Computed values

## FeGaMgO4 in Imma, #74
r2SCAN+U results
1D u_rms(Mg) at 0 K: 0.048 Å
1D u_rms(Fe) at 0 K: 0.038 Å
1D u_rms(Ga) at 0 K: 0.036 Å
1D u_rms(O) at 0 K: 0.052 Å